At the PBEsol level, the band of the Si-H stretch of SiH bonded to three Si (2 modes per cell) at the reacting site after the step Cl* + H* → HCl(g) (at two bonded surface atoms (Ge-Cl and Ge-H)) on otherwise H-covered Si(110) (1.3 nm² cell) (remark: not checked against measurements; the product may have lower forms; rough, from few k-points) shows an in-plane infrared intensity Ix + Iy per cell of 150 km/mol. According to r²SCAN+rVV10, the band of the Si-O stretch of O bonded to Hf and Si (mixed with the Hf-O stretch of O bonded to Hf and Si; one mode per cell) at the reacting site before the step O-HfCl3* + N2H4 → O-HfCl2(NHNH2)* + HCl (earlier: HfCl4 binds at O-H and loses Cl as HCl) on α-cristobalite SiO2(101) with 4.9 single silanols per nm² (1.6 nm² cell) (remark: not checked against measurements) has a surface-normal component of the infrared intensity per cell of 350 km/mol.